Computed values

1. amorphous oxide of In and Zn in the atomic ratio 1:2, Zn atom (bonded to 4 O; 3.78 Å from the defect) at interstitial H (charge -1; as a hydroxyl; nearest metals Zn at 2.5 Å, Zn at 2.6 Å, Zn at 2.6 Å, In at 2.7 Å and In at 2.7 Å): LAK on r²SCAN geometries (remark: such values missed their lab check; a learned potential made the glass; it may ionize in a larger cell; metals trap two of the electrons, and in HSE06 such forms are almost never as stable as charge +1; includes a lasting rearrangement of the glass) C_Q(⁶⁷Zn) -14.6 MHz